Simulation summary

We ran r2SCAN+rVV10 on a Hf atom (bonded to 3 N and 5 C) of intact adsorbed HfCp(NMe2)3 on bare Pd(111) (coverage 0.95 per nm²) and found that its minimum bond distance r_min(Hf–N) is 2.15 angstrom, its longest Hf–N bond is 2.17 angstrom, its minimum bond distance r_min(Hf–C) is 2.58 angstrom, its longest Hf–C bond is 2.63 angstrom and its vertical distance above the highest heavy atom of the adsorbate-free surface is 2.8 angstrom.